Calculations on interstitial H next to interstitial O in 4H-SiC [P63mc] (4H polytype, charge 0, spin 1/2, about C1 symmetry, nucleus: C with 4 Si at 1.87 to 1.90 Å, 4.57 Å from the atom with the most spin) with r²SCAN on HSE06 geometries (remark: this charge is never the stable one; in a test radical the isotropic part was over 25% off the all-electron value) yield a ¹³C isotropic hyperfine parameter a$_{iso}$ of 23.5 MHz and a dipolar ¹³C hyperfine coupling constant T (A∥ = a$_{iso}$ + 2T) of 1.22 MHz.
With PBEsol on HSE06 geometries, we obtain for substitutional chlorine (ClC) in C [Fd$\bar{3}$m, #227] (charge 0, spin 3/2, about C2v symmetry, nucleus: C with 4 C at 1.52 to 1.55 Å, 4.58 Å from the atom with the most spin, mean of 2 alike) (remark: the ground state is unsure) a ¹³C isotropic hyperfine parameter a$_{iso}$ of 10.6 MHz, a dipolar ¹³C hyperfine coupling constant T (A∥ = a$_{iso}$ + 2T) of 0.87 MHz and a local spin population from Voronoi analysis of 0.026 electrons.
With DD-PBE0 on HSE06 geometries, we obtain for C on O's site next to interstitial H in HfZrO4 [Pc] (polar orthorhombic phase, Hf and Zr in alternate (001) planes, charge 0, spin 1/2, on the O site with 2 Hf and 1 Zr at a mean 2.11 Å, about C1 symmetry, nucleus: C with 1 H at 1.10 Å, 2 Hf at 2.15 to 2.29 Å and 1 Zr at 2.30 Å, part of the defect and with the most spin) (remark: this charge is never the stable one) a ¹³C isotropic hyperfine parameter a$_{iso}$ of 38.4 MHz, a dipolar ¹³C hyperfine coupling constant T (A∥ = a$_{iso}$ + 2T) of 62.1 MHz and a local spin population from Voronoi analysis of 0.649 electrons.
With PBEsol on HSE06 geometries, we obtain for the zinc–carbon complex (ZnSi–CSi) in diamond cubic Si [Fd$\bar{3}$m, #227] (charge -1, spin 1/2, about Cs symmetry, nucleus: C with 3 Si at 1.93 to 1.94 Å and 1 Zn at 2.12 Å, part of the defect, 3.99 Å from the atom with the most spin) a ¹³C isotropic hyperfine parameter a$_{iso}$ of -1.52 MHz, a dipolar ¹³C hyperfine coupling constant T (A∥ = a$_{iso}$ + 2T) of 1.20 MHz and a local spin population from Voronoi analysis of 0.009 electrons.
Calculations on the phosphorus–carbon complex (PSi–CN) in beta-Si$_{3}$N$_{4}$ [P6$_{3}$/m, #176] (charge +1, spin 1/2, on the N site with 3 Si at a mean 1.73 Å, about Cs symmetry, nucleus: C with 1 P at 1.74 Å and 2 Si at 1.84 to 1.85 Å, part of the defect and with the most spin) with DD-PBE0 on HSE06 geometries yield a ¹³C isotropic hyperfine parameter a$_{iso}$ of 66.4 MHz, a dipolar ¹³C hyperfine coupling constant T (A∥ = a$_{iso}$ + 2T) of 65.6 MHz and a local spin population from Voronoi analysis of 0.708 electrons.
With HSE, we obtain for oxygen-site carbon (CO) in corundum (Al$_{2}$O$_{3}$) (charge +3, spin 1/2, about C1 symmetry, nucleus: C with 2 O at 1.41 to 1.43 Å and 2 Al at 2.16 to 2.18 Å, part of the defect and with the most spin) a ¹³C isotropic hyperfine parameter a$_{iso}$ of 117 MHz, a dipolar ¹³C hyperfine coupling constant T (A∥ = a$_{iso}$ + 2T) of 72.0 MHz, a local spin population from Voronoi analysis of 0.616 electrons, a PAW-sphere s spin population of the atom of 0.028 electrons and a PAW-sphere p spin population of the atom of 0.362 electrons.
Calculations on C on O's site in MgO [Fm-3m] (charge +3, spin 1/2, about Cs symmetry, nucleus: C with 2 O at 1.43 Å and 4 Mg at 1.97 to 2.40 Å, part of the defect and with the most spin) with HSE (remark: this charge is never the stable one) yield a ¹³C isotropic hyperfine parameter a$_{iso}$ of 115 MHz, a dipolar ¹³C hyperfine coupling constant T (A∥ = a$_{iso}$ + 2T) of 75.9 MHz, a local spin population from Voronoi analysis of 0.619 electrons, a PAW-sphere s spin population of the atom of 0.029 electrons and a PAW-sphere p spin population of the atom of 0.384 electrons.
With r²SCAN on HSE06 geometries, we obtain for the gallium–carbon complex (GaSi–CO) in alpha-quartz SiO$_{2}$ (charge -1, spin 1, about C1 symmetry, nucleus: C with 1 Si at 1.77 Å and 1 Ga at 1.89 Å, part of the defect and with the most spin) (remark: in a test radical the isotropic part was over 25% off the all-electron value) a ¹³C isotropic hyperfine parameter a$_{iso}$ of 171 MHz and a dipolar ¹³C hyperfine coupling constant T (A∥ = a$_{iso}$ + 2T) of -36.6 MHz.